Calculated properties

When a lithium atom occupying a zinc lattice site in Cd2ZnS3 (#44) (Δμ at the growth limit of lowest defect ΔHf) is calculated with r2SCAN with HSE06 band edges, the E_form (EF at midgap) is 0.28 eV.
We ran r2SCAN with HSE06 band edges on a calcium atom occupying a dysprosium lattice site in DyPS4 (#142) (Wyckoff position 8a (0, 0.25, 0.38)) (remark: further charges may be stable) and found that its non-4f unpaired-electron count for net charge 0 is 1 and its non-4f unpaired-electron count for net charge -1 is 0.00.
When a small electron polaron in barium metaantimonate (#162) is calculated with r2SCAN (remark: no self-trapped carrier was found), the trapping energy E_trap is 0.00 eV.
When the NbFe6Al5 (100) surface (#71) (top layer NbFe6Al5, then NbFe6Al5) is calculated with r2SCAN, the surface energy γ is 1.99 J/m².
When the Sr2CoF6 (10-2) surface (#14) (top layer F, then F and Sr, from the bulk band edges) is calculated with r2SCAN+U, the IP is 6.54 eV.
When the Tm2MgSe4 spinel (100) surface (top layer half a plane of Mg, then Tm2Se4, from the bulk band edges) is calculated with HSE06 (remark: 4f levels left out), the IP is 5.95 eV.
When Cl migration by the vacancy mechanism in SnO2 (rutile, on O's site, paired with a vacancy of O, charge +3) is calculated with RPA+ on HSE06's orbitals (remark: this method missed its lab check), the activation energy for 3D migration is 1.87 eV.
When Sb2S (P-3m1) is calculated with r2SCAN+rVV10, the electronic density of states N(EF) with SO coupling is 0.03 per eV per atom.